1. 8-cation-layer unsupported (112) slab of anatase TiO2 (space group I41/amd), pristine surface: HSE06 on r2SCAN+rVV10 geometries (remark: not checked against measurements; the k-mesh can miss a band edge) average ionization potential of the two surfaces 8.93 eV, mean of the top- and bottom-surface EAs 5.15 eV, calculated bandgap energy (counting any surface states) 3.77 eV
2. the aqueous cleavage of the Sb-O bond of Sb(OH)2-OSb(OH)2 (a cluster model of the native oxide of a III-V compound of Sb) by HCl, 3 further explicit waters, etchant at 1 mol/L, its parts already together, associative path: ωB97M-V/SMD//B3LYP-D4 (remark: this method missed its lab check) Gibbs free energy of activation ΔG‡ at 25 °C for the greatest climb from the reactants or any previously reached minimum (whether or not on the path) 27.7 kJ/mol, log10(k_Eyring/s⁻¹) per bond at 25 °C with 1 mol/L pre-associated etchant 7.9
3. hydroxylated ZrO2(-111) in the monoclinic phase, with 4.5 bridging OH/nm², tricarbonyl(trimethylenemethane)ruthenium adsorbed on a full inhibitor layer of bis(dimethylamino)dimethylsilane (bound by SiMe2(NMe2)2 + H* → SiC4H12N* + C2H7N; 2.3 per nm²), 1.33 nm² supercell: r2SCAN+rVV10 (remark: not checked against measurements; the reference layer relaxed to a lower form) E_ads of the molecule (negative = bound) -0.39 eV
4. RuAl (Pm-3m), Co diffusing by the vacancy mechanism, occupying the Ru lattice site, associated with a missing Ru atom: RPBE on r2SCAN geometries (remark: not checked against measurements) vacancy–solute binding energy, positive for attraction 0.00 eV